Calculated properties

Compound	Space group	Functional	Result
ordered Ba1.5Sr1.5Ge2	Amm2	r²SCAN	formation energy -0.6 eV per atom
CaLa2HfAs4	P2/m	r2SCAN+rVV10	quadrupole coupling size (Hf) 743 MHz; highest NQR line (Hf) 159 MHz
PdHf3S6	R-3	r²SCAN	mean Bader basin volume (Pd) 17.2 Å³; mean Bader basin volume (Hf) 12.2 Å³; mean Bader basin volume (S) 25.4 Å³
RbCrSnS4	Pm	r2SCAN+rVV10	magnetic moment 0.0 μB per atom
MnPd2O6	P-31m	r2SCAN+rVV10	bulk over shear modulus 1.58; longitudinal sound speed 4.93 km/s; transverse sound speed 2.89 km/s; mean sound speed 3.21 km/s; Debye temperature 430 K; minimum lattice thermal conductivity 1.2 W/(m K)
Y5NiGa2	Pbam	r²SCAN	interband ε2 (0.5 eV) 62; interband ε2 (0.75 eV) 41; interband ε2 (1 eV) 35; interband ε2 (1.25 eV) 28; interband ε2 (1.5 eV) 21; interband ε2 (2 eV) 15
CaPd3	I4/mmm	r²SCAN	field gradient Vzz (Ca) 0.10 ×10²¹ V/m²; field gradient's asymmetry (Ca) 0.00; quadrupole coupling size (Ca) 0.098 MHz; highest NQR line (Ca) 0.021 MHz
C10H5ClF2N2OS	P-1	r2SCAN+rVV10	electrons per atom (filled shells, N 2p) 3.6; band centre from the valence band top (filled shells, N 2p) -5.36 eV; electrons per atom (filled shells, S 3p) 3.7; band centre from the valence band top (filled shells, S 3p) -3.88 eV; electrons per atom (filled shells, Cl 3p) 5.0; band centre from the valence band top (filled shells, Cl 3p) -4.00 eV
Ag2ICl2	Immm	r2SCAN+rVV10	electrons per atom (filled shells, Ag 4d) 9.7; band centre from the Fermi level (filled shells, Ag 4d) -3.19 eV; electrons per atom (filled shells, I 5p) 5.2; band centre from the Fermi level (filled shells, I 5p) -2.64 eV; electrons per atom (filled shells, Cl 3p) 5.6; band centre from the Fermi level (filled shells, Cl 3p) -2.89 eV
Ni6GaTe2	I4mm	r²SCAN	states at Fermi level with spin-orbit coupling 0.53 per eV per atom
Ca2Ag3	R-3m	r²SCAN	formation energy -0.2 eV per atom
K2BaCdBiSb	Pmc2_1	r2SCAN+rVV10	quadrupole coupling size (Sb) 313 MHz; highest NQR line (Sb) 83.8 MHz